Calculated properties

With HSE06-D3(BJ)//r2SCAN+rVV10 with a ωB97M-V cluster correction, we obtain for the reaction BH3(g) → BH2* + H* (dissociative adsorption; BH2 goes to the Ge atom and H to the Si atom) at two bonded surface atoms (bare Si and bare Ge) on Si(110) surface with all other surface sites capped by H (periodic surface cell, 1.25 nm²) (remark: r2SCAN+rVV10 missed its lab check on barriers) an activation barrier (from the adsorbed state) of 0.01 eV, a transition-state energy (relative to the separated reactants) of -1.44 eV and a reverse barrier of 0.42 eV.

With HSE06-D3(BJ)//r2SCAN+rVV10, we obtain for the reaction O-Sn(NMe2)3* → O-SnH(NMe2)2* + MeN=CH2 (β-hydride elimination; following O-H* + Sn(NMe2)4 → O-Sn(NMe2)3* + HNMe2; the grafted Sn is bonded to one O of the surface) on hydroxylated α-cristobalite SiO2(101) with 4.9 single silanols per nm² (periodic surface cell, 1.63 nm²) (remark: not checked against measurements) an activation barrier of 2.40 eV.

Calculations on the reaction Si-H* + PH3 → Si-PH2* + H2 on hydrogen-terminated silicon (110) surface with one H atom on each topmost Si (simulation cell cross-section 1.25 nm²) with rev-vdW-DF2//r2SCAN+rVV10 (remark: r2SCAN+rVV10 missed its lab check on barriers) yield an activation barrier (from the adsorbed state) of 2.11 eV and a transition-state energy (relative to the separated reactants) of 1.95 eV.

Calculations on the etch step *Hf + *OH + HCl(g) → *Hf-Cl + H2O(g) (HCl turning OH into H2O; once the site has reacted with 1 HCl) on bare amorphous HfO2 (1.19 nm² cell) with r2SCAN+rVV10 (remark: not checked against measurements; a barrierless path may exist; one patch of a glass that a learned potential made) yield an activation barrier (from the adsorbed state) of 0.40 eV, a transition-state energy (relative to the separated reactants) of -0.08 eV, a reverse barrier (from the adsorbed products) of 0.18 eV and an overall barrier (largest rise from any state to a later one, desorption included) of 0.64 eV.

With rev-vdW-DF2//r2SCAN+rVV10, we obtain for the reaction N-SiHCl2* + NH3 → N-SiHCl(NH2)* + HCl (co-reactant's ligand exchange; following N-H* + SiHCl3 → N-SiHCl2* + HCl; the grafted Si is bonded to one NH of the surface) on β-Si3N4(0001) with mixed NH2 (6.0 per nm²) and NH (6.0 per nm²) termination (periodic surface cell, 1.50 nm²) (remark: r2SCAN+rVV10 missed its lab check on barriers) an activation barrier (from the adsorbed state) of 0.41 eV, a transition-state energy (relative to the separated reactants) of 0.05 eV and an overall barrier (largest rise from any state to a later one, desorption included) of 0.83 eV.

With RPBE//r2SCAN+rVV10, we obtain for the etch step *NbOF + *F → NbOF2(g) (the Nb is an adatom, and takes F from the terrace) on Nb(110) with a terrace F coverage of 7.3 nm⁻² (1.23 nm^2 surface supercell) (remark: not checked against measurements) an activation barrier of 0.72 eV and a reverse barrier (from the adsorbed products) of 0.36 eV.

Calculations on the reaction H2(g) + Br* → H* + HBr(g) (exchange with a surface group; the two bonds swap partners) at a surface Ge atom on bromine-passivated germanium (111) surface (periodic surface cell, 1.25 nm²) with HSE06-D3(BJ)//r2SCAN+rVV10 (remark: not checked against measurements; a higher saddle may lie on the way) yield an activation barrier (from the adsorbed state) of 1.58 eV, a transition-state energy (relative to the separated reactants) of 2.13 eV, a reverse barrier (from the adsorbed products) of 1.70 eV and an overall barrier (largest rise from any state to a later one, desorption included) of 2.13 eV.

Calculations on the ligand transfer O* + SF4 → O-SF3* + F*, which hands F to a top Mg atom (originally bonded to 5 O) on (100)-oriented MgO with a clean surface (1.41 nm^2 surface supercell) with HSE06-D3(BJ)//r2SCAN+rVV10 (remark: not checked against measurements) yield an activation barrier (from the adsorbed state) of 0.57 eV, a transition-state energy (relative to the separated reactants) of -0.77 eV and a reverse barrier of 0.17 eV.

With r2SCAN+rVV10, we obtain for the reaction MoO2Cl2 → MoOCl* + O* + Cl* (in which further bonds part too) on bare C54-TiSi2(001) slab (simulation cell cross-section 1.57 nm²) (remark: this method missed its lab check on barriers; a lower path may exist; other bonds change too; the slab has a lower form) an activation barrier (from the adsorbed state) of 0.18 eV and a transition-state energy (relative to the separated reactants) of -5.33 eV.

Calculations on the reaction BH3(g) → BH2* + H* (dissociative adsorption) at the two atoms of one dimer (bare Si and bare Si) on clean Si(001)-2×1, with one Sb atom just under the site (2.36 nm² cell) with r2SCAN+rVV10 (remark: this method missed its lab check on barriers; a barrierless path may exist) yield an activation barrier (from the adsorbed state) of 0.09 eV, a transition-state energy (relative to the separated reactants) of -1.95 eV and a reverse barrier of 0.02 eV.

With HSE06-D3(BJ)//r2SCAN+rVV10, we obtain for the ligand transfer F* + Si(CH3)4 → CH3* + SiF(CH3)3, which hands CH3 to a top Al atom (originally bonded to 5 F) on fivefold-coordinated site on the α-AlF3 (01-12) surface (1.92 nm^2 surface supercell) (remark: r2SCAN+rVV10 missed its lab check on barriers) an activation barrier (from the adsorbed state) of 1.32 eV, a transition-state energy (relative to the separated reactants) of 0.43 eV, a reverse barrier (from the adsorbed products) of 0.92 eV and an overall barrier (largest rise from any state to a later one, desorption included) of 2.10 eV.

Calculations on the reaction SiMe3Cl → SiMe3* + Cl* (dissociative adsorption) on bare α-Al2O3(0001) (1.37 nm² cell) with rev-vdW-DF2//r2SCAN+rVV10 (remark: r2SCAN+rVV10 missed its lab check on barriers) yield an activation barrier (from the adsorbed state) of 1.22 eV, a transition-state energy (relative to the separated reactants) of 0.22 eV and a reverse barrier of 1.78 eV.

Calculations on the reaction 2 Sb (top layer) → Sb2(g) + a dimer vacancy (desorption of a group V dimer) at the two atoms of one dimer (bare Sb and bare Sb) on clean Ge(001)-(2×1) with a top layer of Sb (periodic surface cell, 2.56 nm²) with rev-vdW-DF2//r2SCAN+rVV10 (remark: not checked against measurements; for the first to leave a perfect terrace; no saddle was found) yield an activation barrier of 4.23 eV.

With RPBE//r2SCAN+rVV10, we obtain for the reaction InCH3(g) + H* → InH(CH3)* (insertion in a surface bond) at a surface P atom on H-covered InP(001)-2×2 (dimers with one H each, 1.39 nm² simulation cell) (remark: not checked against measurements; a lower path may exist) an activation barrier (from the adsorbed state) of 0.65 eV, a transition-state energy (relative to the separated reactants) of 0.63 eV and a reverse barrier of 1.01 eV.

With optB88-vdW//r2SCAN+rVV10, we obtain for the reaction Ru(dmbd)(CO)3 → C9H9O3Ru* + H* (by C-H scission; Ru(dmbd)(CO)3 = tricarbonyl(2,3-dimethylbutadiene)ruthenium) on clean Co(0001) (simulation cell cross-section 0.84 nm²) (remark: r2SCAN+rVV10 missed its lab check on barriers; crowded by its periodic images) an activation barrier (from the adsorbed state) of 0.56 eV and a transition-state energy (relative to the separated reactants) of -1.86 eV.

Calculations on the reaction O-H* + MoCp2H2 → O-MoH2(C5H5)* + CpH (MoCp2H2 = bis(cyclopentadienyl)dihydridomolybdenum) on hydroxylated m-ZrO2(-111) surface (4.5 bridging OH/nm²) (simulation cell cross-section 1.33 nm²) with HSE06-D3(BJ)//r2SCAN+rVV10 (remark: r2SCAN+rVV10 missed its lab check on barriers; includes a rearrangement of the surface) yield an activation barrier (from the adsorbed state) of 1.57 eV.